Computed values

amorphous Ge23Se77 | r2SCAN+rVV10 (remark: a learned potential made the glass) | mass density 4.179 g/cm^3 | modulus of elasticity in tension 13.8 GPa | average coordination number 2.46 | average bond length 2.375 angstrom | formation energy -0.125 eV per atom
amorphous Co₄₀Fe₄₅Zr₁₅ alloy | r²SCAN (remark: a learned potential made the glass) | mass density 7.912 g/cm^3 | average coordination number 12.6 | average bond length 2.655 angstrom | formation energy -0.00590 eV per atom
a-As₁₄Ge₁₉S₆₇ | a learned potential | mass density 2.549 g/cm^3 | number of atoms per unit volume 33.53 atoms/nm³ | average coordination number 2.526
a-Ge₂₃Te₇₇ | r2SCAN+rVV10 (remark: a learned potential made the glass) | mass density 5.397 g/cm^3 | modulus of elasticity in tension 19.4 GPa | average coordination number 2.58 | average bond length 2.701 angstrom | formation energy 0.0761 eV per atom
a-Ga₁₅Ge₂₅S₅₀Si₁₀ | a learned potential | mass density 3.190 g/cm^3 | number of atoms per unit volume 40.49 atoms/nm³ | average coordination number 3.106
amorphous B₂₈Co₃₃Fe₃₃Ta₆ alloy | r²SCAN (remark: a learned potential made the glass) | mass density 8.595 g/cm^3 | average coordination number 11.9 | average bond length 2.419 angstrom | formation energy -0.0531 eV per atom
amorphous Si39Mg36Al20Y5 oxide | a learned potential | mass density 2.808 g/cm^3 | number of atoms per unit volume 79.09 atoms/nm³ | average cation coordination 4.479
amorphous Ge50Te36S14 | r2SCAN+rVV10 (remark: a learned potential made the glass) | mass density 5.135 g/cm^3 | modulus of elasticity in tension 31.4 GPa | average coordination number 3.02 | average bond length 2.612 angstrom | formation energy 0.00276 eV per atom
amorphous W₀.₆Ir₀.₄ alloy | r²SCAN (remark: a learned potential made the glass) | mass density 19.70 g/cm^3 | average coordination number 12.1 | average bond length 2.807 angstrom | formation energy 0.117 eV per atom
amorphous Si66Y25Al9 oxynitride with 35% N | r2SCAN+rVV10 (remark: a learned potential made the glass) | mass density 3.443 g/cm^3 | modulus of elasticity in tension 127 GPa | average cation CN 4.57 | average bond length 1.918 angstrom | formation energy -2.51 eV per atom
a-Sn₀.₄₄Zn₀.₃Si₀.₁₄In₀.₁₂O₁.₆₄ | r2SCAN+rVV10 (remark: a learned potential made the glass) | mass density 5.775 g/cm^3 | modulus of elasticity in tension 103 GPa | average cation CN 5.09 | average bond length 2.006 angstrom | formation energy -1.90 eV per atom
a-Nb₀.₇₃Bi₀.₂₇O₂.₂₃ | r2SCAN+rVV10 (remark: a learned potential made the glass) | mass density 5.387 g/cm^3 | modulus of elasticity in tension 63.6 GPa | average cation CN 5.69 | average bond length 2.068 angstrom | formation energy -2.55 eV per atom
a-Ga₂₅S₂₈Se₃₂Si₁₅ | r2SCAN+rVV10 (remark: a learned potential made the glass) | mass density 3.571 g/cm^3 | modulus of elasticity in tension 30.6 GPa | average coordination number 2.97 | average bond length 2.329 angstrom | formation energy -0.554 eV per atom
amorphous As26Te74 | r2SCAN+rVV10 (remark: a learned potential made the glass) | mass density 5.498 g/cm^3 | modulus of elasticity in tension 18.9 GPa | average coordination number 2.37 | average bond length 2.715 angstrom | formation energy 0.119 eV per atom
a-Si₀.₅₄B₀.₄₆OxNy (N/(N+O) = 0.5) | r2SCAN+rVV10 (remark: a learned potential made the glass) | mass density 2.391 g/cm^3 | modulus of elasticity in tension 115 GPa | average cation CN 3.51 | average bond length 1.586 angstrom | formation energy -1.79 eV per atom
a-Nb₀.₆Bi₀.₄O₂.₁ | r2SCAN+rVV10 (remark: a learned potential made the glass) | mass density 6.208 g/cm^3 | modulus of elasticity in tension 62.6 GPa | average cation CN 5.65 | average bond length 2.111 angstrom | formation energy -2.39 eV per atom
amorphous Fe66B17C9Mo8 | r²SCAN (remark: a learned potential made the glass) | mass density 7.503 g/cm^3 | average coordination number 11.7 | average bond length 2.460 angstrom | formation energy 0.109 eV per atom
a-Zr₀.₆₄Zn₀.₃₆O₁.₆₄ | r2SCAN+rVV10 (remark: a learned potential made the glass) | mass density 5.618 g/cm^3 | modulus of elasticity in tension 130 GPa | average cation CN 5.78 | average bond length 2.099 angstrom | formation energy -3.08 eV per atom
amorphous Hf70Sc30 oxynitride with 50% N | r2SCAN+rVV10 (remark: a learned potential made the glass) | mass density 8.346 g/cm^3 | modulus of elasticity in tension 151 GPa | average cation CN 5.66 | average bond length 2.133 angstrom | formation energy -2.71 eV per atom
amorphous Ta50Nb30Bi20 oxide | r2SCAN+rVV10 (remark: a learned potential made the glass) | mass density 6.590 g/cm^3 | modulus of elasticity in tension 65.5 GPa | average cation CN 5.52 | average bond length 2.029 angstrom | formation energy -2.72 eV per atom
a-Ta₀.₅Ti₀.₃La₀.₂O₂.₁₅ | r2SCAN+rVV10 (remark: a learned potential made the glass) | mass density 6.675 g/cm^3 | modulus of elasticity in tension 101 GPa | average cation CN 6.13 | average bond length 2.108 angstrom | formation energy -3.28 eV per atom
amorphous Si59La21B15Zr5 oxide | r2SCAN+rVV10 (remark: a learned potential made the glass) | mass density 3.333 g/cm^3 | modulus of elasticity in tension 59.9 GPa | average cation CN 4.54 | average bond length 1.913 angstrom | formation energy -3.11 eV per atom
amorphous Ge16Te60Se24 | r2SCAN+rVV10 (remark: a learned potential made the glass) | mass density 5.110 g/cm^3 | modulus of elasticity in tension 16.9 GPa | average coordination number 2.39 | average bond length 2.613 angstrom | formation energy 0.00495 eV per atom
a-Sb₅Se₅₀Te₄₅ | r2SCAN+rVV10 (remark: a learned potential made the glass) | mass density 5.202 g/cm^3 | modulus of elasticity in tension 17.1 GPa | average coordination number 2.25 | average bond length 2.631 angstrom | formation energy 0.0753 eV per atom